Simulation summary

crystal  system  theory  remark  squared thickness-mode coupling factor k_t² [%]
Ca and V co-doped wurtzite AlN (4.17% and 2.08% of cation sites, respectively)  σ = 0, single SQS configuration, Al45Ca2VN48  DFT-HSE06  the same calculation in r2SCAN+rVV10 missed its lab check  7.4
wurtzite Al0.75Sc0.25N in which Ca replaces 4.17% of the cations and O replaces 4.17% of the anions  σ = 0, single SQS configuration, Al34Sc12Ca2N46O2  DFT (LDA)  the same calculation in r2SCAN+rVV10 missed its lab check  20.1